Computed values

* L21 GeMn₂Ti(110) surface, film thickness 6.1 Å: PBEsol+DMFT largest lasting moment of a d shell in the paramagnet 2.018 μB, largest instantaneous moment of a d shell 2.686 μB
* tetragonal Al₃InP₄ (space group P4̄m2), neutral missing In atom (v_In), 64-atom cell, μi = μi(pure element): DFT-LDA (remark: doubtful: it includes the strain energy of another functional's geometry) formation energy 4.32 eV
* AgBi2Se3Cl (space group P21/m), (010) surface, 6.1 Å film: HSE electron affinity 3.93 eV
* cubic LiNi₂Si(110) surface (space group Fm3̄m), film thickness 7.7 Å: r²SCAN mean distance to the nearest neighbour 2.324 Å, distance between the film's outermost nuclei 7.153 Å, shortest distance between two atoms 2.267 Å
* RuBi2O6 (space group C2/m), Ge substituting for Bi (8-fold site), 1 in 8: BEEF-vdW density of states within about 0.4 eV of the Fermi level 0.345 states/eV per atom
* 1T-VSe2 (space group P-3m1): rVV10 density of states within about 0.4 eV of the Fermi level 0.701 states/eV per atom, spin polarisation near the Fermi level 28.34 %, largest spin moment on one atom 0.841 μB
* monoclinic HfNbTa (space group Cm): DFT-LDA computed band gap 0.00 eV
* TaPtAl (space group F-43m): r²SCAN computed band gap 0.82 eV
* CuNb₂, (001)-cut slab, ≈9 Å thick, Nb → Zr substitution at the outermost Nb sites: HSE computed band gap 0.00 eV
* Ba3FeNb2O9 (space group P-3m1): GGA-PBEsol longitudinal speed of sound in a polycrystal 6.310 km/s, transverse speed of sound in a polycrystal 3.496 km/s, elastic Debye temperature 488.6 K
* Cu4Ag4Al (space group Cm): r²SCAN formation energy 0.05 eV/atom
* Au8AgZn6, (0001) film, about 11 Å thick (on the ordered crystal's own axes): GGA-PBEsol density of states within about 0.2 eV of the Fermi level 0.299 states/eV per atom